Computed values

AlAs (aluminum arsenide) (F-43m) (under uniaxial tension along [211], all other stress components relaxed) was studied in r2SCAN meta-GGA, where its separation of the aluminum–arsenic neighbours most extended by the load at 12.5% applied tensile strain equals 2.644 angstrom, its separation of the aluminum–arsenic neighbours most extended by the load at 15% applied tensile strain equals 2.701 angstrom, its separation of the aluminum–arsenic neighbours most extended by the load at 17.5% applied tensile strain equals 2.768 angstrom, its separation of the aluminum–arsenic neighbours most extended by the load at 20% applied tensile strain equals 2.857 angstrom and its separation of the aluminum–arsenic neighbours most extended by the load at 22.5% applied tensile strain equals 2.954 angstrom.